Computed values

Crystal	System	Theory	Remark	Result
O vacancy near the interface of an amorphous SiO2 layer on a MoS2 monolayer	2-coordinate site (bonded to Si) in a-SiO2, 3.2 Å away from interface 2, electron chemical potential at the single-layer MoS2 VBM, O2 molecules as reservoir	HSE06+D3(BJ)	one site in one model; not converged with the cell's size; not checked against measurements	E_f (q = +2) 6.95 eV
Ge-on-Hf substitutional defect near the amorphous HfO2/amorphous SiO2 heterointerface	0.1 Å into the amorphous HfO2 from interface 2, at a site bonded to 7 O, Fermi level at the VBM of amorphous HfO2, against Ge and hcp Hf	HISS	one site in one model; includes a wider rearrangement of the stack; not converged with the cell's size; a hybrid's energy for a metal is a doubtful reference; not checked against measurements	E_f (q = -2) 14.25 eV
hydrogen adatom on Si-terminated MoSi2(112) (tetragonal) bearing 4.8 preadsorbed hydrogen atoms per square nanometre	lateral cell area: 1.65 nm²	RPBE//rev-vdW-DF2	the same calculation in rev-vdW-DF2 missed its lab check on clean surfaces	E_form (ref. H2(g)) -0.15 eV
near-interfacial F_i defect in an a-Al2O3/a-InGaZnO4 stack	6.3 Å into the amorphous InGaZnO4 from interface 2, bonded to 2 In at charge +1, bonded to 2 In + 1 Zn at charge -1, Fermi level at the VBM of amorphous InGaZnO4, against F2 molecules	HISS	one site in one model; includes a wider rearrangement of the stack; the defect moves or rebonds away from this site; not converged with the cell's size; its depth differs with its charge; not checked against measurements	E_f (q = -1) 0.22 eV
one F atom replacing one O atom in amorphous In-Ga-Zn oxide (In:Ga:Zn atomic ratio 2:3:1)	mean over sites, E_F = E_c, versus ½F2 and ½O2	HSE06 (relaxed in HSE06)	a learned potential made the glass; not checked against measurements	E_f (q = +1) -0.67 eV
V_O near the Al2O3/InP(001) interface (In-terminated InP)	4.6 Å into the amorphous Al2O3 from interface 1, the upper cation-terminated (001) face of InP against Al2O3, at a site bonded to 3 Al, Fermi level at the VBM of InP, against O2 molecules	HSE	one site in one model; a charge may be bound only by the small cell; a lower structure may be missing; not checked against measurements	E_f (q = +2) 0.89 eV
HCOO* on Ru(10-15) bearing 2.4 pre-adsorbed N,N′-dimethylacetamidinate (Me-amd) ligands per nm²	1.69 nm² cell, Me-amd: N,N'-dimethylacetamidinate	optB88-vdW//rev-vdW-DF2	the same calculation in rev-vdW-DF2 missed its lab check on clean surfaces	ΔE_f (vs. H2O(g), CH4(g), H2(g)) 0.37 eV
CHCC adsorbed on Al/Cu-terminated η2-CuAl(001) (axes b < c < a)	-	rev-vdW-DF2	this method missed its lab check	formation energy with CH4(g) and H2(g) as reference states 4.91 eV